Computed values

[r²SCAN+D4] HfMoO4(TeO3) (space group P21/m): formation enthalpy = -2.31 eV atom⁻¹
[HSEsol] NaYS₂ (sodium yttrium sulfide) (space group R3̄m, rhombohedral): formation enthalpy = -2.08 eV atom⁻¹
[r²SCAN+rVV10] TlAgCdSe₂ (thallium silver cadmium selenide) (space group P2₁/c, monoclinic): formation enthalpy = -0.44 eV atom⁻¹
[r²SCAN+U] Mo₂O₃ (molybdenum(III) oxide) (space group R3̄c, rhombohedral): formation enthalpy = -1.93 eV atom⁻¹
[DFT (r2SCAN)] Y2Co15Cu2 (space group R-3m): formation enthalpy = -0.05 eV atom⁻¹
[DFT (PBE)] Re2MnB3 (space group Cmcm), no spin: formation enthalpy = -0.23 eV atom⁻¹
[r²SCAN+rVV10] ordered CsSnI₀.₅Br₂.₅ (space group Pmc2₁, orthorhombic): formation enthalpy = -1.30 eV atom⁻¹
[DFT (r2SCAN)] As₂Mo₆S₆Th (space group R3̄, rhombohedral): formation enthalpy = -0.81 eV atom⁻¹
[r²SCAN+U] Ba2MnFeO6 (space group Cc): formation enthalpy = -2.34 eV atom⁻¹
[hybrid DFT (HSE06)] wurtz-stannite CdLi₂S₄Sn: formation enthalpy = -0.97 eV atom⁻¹
[DFT (r2SCAN)] Fe₄Ge₂Si₂ThY (space group P4/mmm, tetragonal): formation enthalpy = -0.50 eV atom⁻¹
[DFT (r2SCAN)] intermetallic NbCuGa (space group Amm2, orthorhombic): formation enthalpy = -0.27 eV atom⁻¹
[r²SCAN+rVV10] FH₂InO₂ (space group Cc, monoclinic): formation enthalpy = -1.71 eV atom⁻¹
[DFT (r2SCAN)] intermetallic LiCd₂ (space group Cmcm, orthorhombic): formation enthalpy = -0.22 eV atom⁻¹
[DFT (r2SCAN)] BaBeSiO4 (space group P31c): formation enthalpy = -3.19 eV atom⁻¹
[r²SCAN+rVV10] Tl₂Co₃S₄ (thallium cobalt sulfide) (space group Ibam, orthorhombic): formation enthalpy = -0.43 eV atom⁻¹